Calculated properties

compound  method  remark  segregation energy from its most stable site in bulk Au (negative if bound) [eV]
carbon diffusion along the Σ11 (113)[1-10] symmetric tilt grain boundary in face-centered cubic gold  r2SCAN  this method missed its lab check  -0.55